Computed values

According to RPBE//r2SCAN+rVV10, the ligand transfer F* + Sn(acac)2 → acac* + SnF(acac), which hands acac to a top Hf atom (originally bonded to 6 F) on glassy HfOF2 (lateral cell area of 1.39 nm²) (remark: not checked against measurements; one site of one small amorphous model) has an energy of the most stable bound configuration located relative to reactants at infinite separation of -0.92 eV and an energy change from the most tightly bound state found to the separated products of 0.45 eV.

At the rev-vdW-DF2//r2SCAN+rVV10 level, the ligand transfer F* + SnCl2 → Cl* + SnFCl, which hands Cl to a top Zn atom (originally bonded to 4 F and 1 O) on fluorinated wurtzite ZnO (10-10) surface with an F coverage of 11.9 nm⁻² (lateral cell area of 1.34 nm²) (remark: not checked against measurements; the surface is metastable, as it has a lower form) shows an energy of the most stable bound configuration located relative to reactants at infinite separation of -1.68 eV and an energy change from the most tightly bound state found to the separated products of 1.36 eV.

At the r2SCAN+rVV10 level, the ligand transfer F* + SiHCl(CH3)2 → H* + SiFCl(CH3)2, which hands H to a top Al atom (originally bonded to 2 O and 2 F) on fluorinated α-Al2O3(0001), with 10.2 F per nm² (1.37 nm² cell) (remark: not checked against measurements; the starting site has a lower form) shows an energy of the most stable bound configuration located relative to reactants at infinite separation of -0.66 eV and an energy change from the most tightly bound state found to the separated products of 0.91 eV.

At the r2SCAN+rVV10 level, the ligand transfer F* + BBr3 → Br* + BFBr2, which hands Br to a top Sc atom (originally bonded to 5 F) on ScF3(100) at its fivefold site (1.62 nm² cell) (remark: not checked against measurements) shows an energy of the most stable bound configuration located relative to reactants at infinite separation of -2.37 eV and an energy change from the most tightly bound state found to the separated products of 1.64 eV.

At the r2SCAN+rVV10 level, the ligand transfer F* + AlCl(CH3)2 → CH3* + AlFCl(CH3), which hands CH3 to a top Zn atom (originally bonded to 5 F) on ZnF2(110) (1.65 nm² cell) (remark: not checked against measurements) shows an energy of the most stable bound configuration located relative to reactants at infinite separation of -2.69 eV and an energy change from the most tightly bound state found to the separated products of 3.01 eV.

At the HSE06-D3(BJ)//r2SCAN+rVV10 level, the ligand transfer F* + BCl3 → Cl* + BFCl2, which hands Cl to a top Ca atom (originally bonded to 7 F) on CaF2(111) surface (lateral cell area of 1.52 nm²) (remark: not checked against measurements) shows an energy of the most stable bound configuration located relative to reactants at infinite separation of -2.24 eV and an energy change from the most tightly bound state found to the separated products of 1.37 eV.

At the RPBE//r2SCAN+rVV10 level, the ligand transfer F* + Ga(CH3)3 → CH3* + GaF(CH3)2, which hands CH3 to a top Hf atom (originally bonded to 5 F and 1 O) on a-HfO2 with an areal fluorine density of 6.7×10¹⁴ cm⁻² (lateral cell area of 1.19 nm²) (remark: not checked against measurements; one patch of a glass that a learned potential made; the surface is metastable, as it has a lower form) shows an energy of the most stable bound configuration located relative to reactants at infinite separation of -0.12 eV and an energy change from the most tightly bound state found to the separated products of 1.09 eV.

According to r2SCAN+rVV10, the ligand transfer F* + TiBr4 → Br* + TiFBr3, which hands Br to a top Zr atom (originally bonded to 6 F) on (100) surface of β-ZrF4 (lateral cell area of 1.54 nm²) (remark: not checked against measurements) has an energy of the most stable bound configuration located relative to reactants at infinite separation of -1.02 eV and an energy change from the most tightly bound state found to the separated products of 1.09 eV.

At the ωB97M-V//r2SCAN+rVV10 level, the ligand transfer F* + BBr3 → Br* + BFBr2, which hands Br to a top Al atom (originally bonded to 5 F) on alpha-AlF3 (01-12), 5-fold coordinated site (lateral cell area of 1.92 nm²) (remark: not checked against measurements) shows an energy of the most stable bound configuration located relative to reactants at infinite separation of -1.61 eV.